Simulation summary

| Formula | Symmetry | Case | Theory | Remark | Result |
|---|---|---|---|---|---|
| Li₂AgPd(110) surface | Fm3̄m | 8.4 Å film | PW91 | doubtful | average DOS within approximately ±0.2 eV of the Fermi level 0.207 states/eV per atom |
| BiTaS₂Se₂ | Cm | nanosheet, 1 layer | LDA | - | average DOS within approximately ±0.2 eV of the Fermi level 0.262 states/eV per atom |
| Hf3C2N | I4/mmm | (001) surface, 20.6 Å film | PBE | - | average DOS within approximately ±0.2 eV of the Fermi level 0.176 states/eV per atom |
| titanium monosilicide | Cmmm | - | PBEsol | - | average DOS within approximately ±0.2 eV of the Fermi level 0.571 states/eV per atom; Fermi velocity averaged over the Fermi surface 4.664 10⁵ m/s |